formula; space group; method; Debye temperature from elastic wave velocities [K]
MnCoNiMg; F-43m, no. 216; PBEsol; 484.9
Mg2AlSn; I4/mmm, no. 139; HSE06; 275.1
Sr2MgBN3; P4/mmm, no. 123; PBEsol; 339.0
Cs2KRbAg2P2; Pm, no. 6; SevenNet-l3i5 (machine-learned potential); 124.4
KLiBe2Sb2; P-3m1, no. 164; PBEsol; 292.6
Ba2GeO4; Fddd, no. 70; PBEsol; 229.1
BeHgCd2S4; R3m; PBEsol; 219.6
La2CdCu; P4/mmm, no. 123; HSE06; 188.0